Simulation summary

Compound & Space group & Functional & Result \\
\hline
Fr2RbFeF6 & Fm-3m & r2SCAN+U & nearest neighbours (Fe–F) 1.95 Å; nearest neighbours (Rb–F) 2.70 Å; nearest neighbours (Fr–F) 3.31 Å \\
VB3 & C2/m & r²SCAN & nearest neighbours (B–B) 1.73 Å; nearest neighbours (V–B) 2.12 Å \\
La2Y3Au2 & C2/m & r²SCAN & nearest neighbours (Y–Au) 2.96 Å; nearest neighbours (La–Au) 3.22 Å \\
Ti3NbV8 & R3m & r²SCAN & nearest neighbours (V–V) 2.47 Å; nearest neighbours (Ti–V) 2.92 Å; nearest neighbours (Nb–V) 2.93 Å \\
Ca3Ga2Si4 & C2/m & r²SCAN & nearest neighbours (Si–Si) 2.33 Å; nearest neighbours (Ga–Si) 2.37 Å; nearest neighbours (Ca–Si) 3.12 Å; nearest neighbours (Ca–Ga) 3.13 Å \\
Cu3Au3Ga & P6_3/m & r²SCAN & nearest neighbours (Cu–Cu) 2.56 Å; nearest neighbours (Au–Ga) 2.58 Å \\
C26H28CoF2N4O10 & P-1 & r2SCAN+rVV10 & nearest neighbours (C–C) 1.38 Å; nearest neighbours (Co–O) 2.05 Å \\
KAg2BiCl6 & R3 & r2SCAN+rVV10 & nearest neighbours (Ag–Cl) 2.65 Å; nearest neighbours (Bi–Cl) 2.69 Å; nearest neighbours (K–Cl) 3.04 Å \\
HfZrCu2Si4 & P4mm & r²SCAN & nearest neighbours (Cu–Si) 2.38 Å; nearest neighbours (Si–Si) 2.60 Å; nearest neighbours (Hf–Si) 2.73 Å; nearest neighbours (Zr–Si) 2.75 Å \\
HfZn2Sn & P4/mmm & r²SCAN & nearest neighbours (Hf–Zn) 2.93 Å; nearest neighbours (Zn–Sn) 2.93 Å \\
Na2UO3(TeO3) & R3 & r²SCAN & nearest neighbours (Te–O) 1.99 Å; nearest neighbours (U–O) 2.00 Å; nearest neighbours (Na–O) 2.31 Å \\
RbTl3Br6 & P21/c & r2SCAN+rVV10 & nearest neighbours (Tl–Br) 2.75 Å; nearest neighbours (Rb–Br) 3.32 Å \\
Na2NbSe3 & P-1 & r²SCAN & nearest neighbours (Nb–Se) 2.53 Å; nearest neighbours (Na–Se) 2.87 Å \\
cobaltaustinite (CaCo(AsO4)(OH)) & - & r2SCAN+U & nearest neighbours (H–O) 0.98 Å; nearest neighbours (As–O) 1.69 Å; nearest neighbours (Co–O) 1.97 Å; nearest neighbours (Ca–O) 2.30 Å \\
Hf3FeRu2 & P4/mmm & r²SCAN & nearest neighbours (Hf–Fe) 2.74 Å; nearest neighbours (Hf–Ru) 2.78 Å \\
Tl3Al2F9 & R-3c & r²SCAN & nearest neighbours (Al–F) 1.74 Å; nearest neighbours (Tl–F) 2.89 Å \\
Sr4Cu2Al3 & C2/m & r²SCAN & nearest neighbours (Cu–Al) 2.55 Å; nearest neighbours (Sr–Cu) 3.05 Å; nearest neighbours (Sr–Al) 3.35 Å \\
LiPaTa2O8 & C2/m & r²SCAN & nearest neighbours (Ta–O) 1.91 Å; nearest neighbours (Pa–O) 2.12 Å; nearest neighbours (Li–O) 2.13 Å \\
LiHI3 & P-1 & r2SCAN+rVV10 & nearest neighbours (H–I) 1.67 Å; nearest neighbours (Li–I) 2.79 Å \\
C7H13Cl3HgN2 & Cc & r2SCAN+rVV10 & nearest neighbours (H–C) 1.08 Å; nearest neighbours (N–C) 1.33 Å; nearest neighbours (Hg–Cl) 2.40 Å \\
Hf6Co5Pt & Cmmm & r²SCAN & nearest neighbours (Hf–Co) 2.72 Å; nearest neighbours (Hf–Pt) 2.80 Å \\
Ba2Au3GaSn4 & P-4m2 & r²SCAN & nearest neighbours (Au–Sn) 2.74 Å; nearest neighbours (Ga–Sn) 2.81 Å; nearest neighbours (Ba–Sn) 3.66 Å \\
Ba7SrAu3 & Cm & r2SCAN+rVV10 & nearest neighbours (Sr–Au) 3.15 Å; nearest neighbours (Ba–Au) 3.22 Å \\
TaNiPd6 & I4/mmm & r²SCAN & nearest neighbours (Ni–Pd) 2.66 Å; nearest neighbours (Ta–Pd) 2.66 Å; nearest neighbours (Pd–Pd) 2.75 Å \\
SrBiAuSe3 & P2_1/m & r2SCAN+rVV10 & nearest neighbours (Au–Se) 2.59 Å; nearest neighbours (Bi–Se) 2.74 Å; nearest neighbours (Sr–Se) 3.11 Å \\
TmCo4B4 & P4_2/nmc & r²SCAN & nearest neighbours (B–B) 1.75 Å; nearest neighbours (Co–B) 2.03 Å; nearest neighbours (Tm–Co) 2.79 Å \\
K2CoBr2Cl4 & C2/m & r2SCAN+U+rVV10 & nearest neighbours (Co–Cl) 2.27 Å; nearest neighbours (Co–Br) 2.45 Å; nearest neighbours (K–Cl) 3.39 Å \\
Ca2Ru5B4 & Fmmm & r²SCAN & nearest neighbours (Ru–B) 2.09 Å; nearest neighbours (Ca–B) 2.96 Å \\
Ba2PdPt3Sb4 & P-4m2 & r²SCAN & nearest neighbours (Pt–Sb) 2.71 Å; nearest neighbours (Pd–Sb) 2.73 Å; nearest neighbours (Ba–Pd) 3.53 Å \\
Pd8PtZn2 & C2/m & r²SCAN & nearest neighbours (Pd–Pt) 2.70 Å; nearest neighbours (Pd–Zn) 2.70 Å \\
CrPd3Au2 & Cmmm & r²SCAN & nearest neighbours (Pd–Au) 2.77 Å; nearest neighbours (Cr–Pd) 2.78 Å \\
Sc8GeP3Se4 & R-3m & r²SCAN & nearest neighbours (Sc–P) 2.63 Å; nearest neighbours (Sc–Ge) 2.65 Å; nearest neighbours (Sc–Se) 2.77 Å \\